VO(AsO4) (P-1)
functional: r²SCAN+rVV10
formation energy ΔEcp relative to the most competing phases: -18 meV/atom

Fe2La4MgO12 (R-3, #148)
functional: r²SCAN+U
density: 6.60 g/cc
formation energy ΔEcp relative to the most competing phases: 51 meV/atom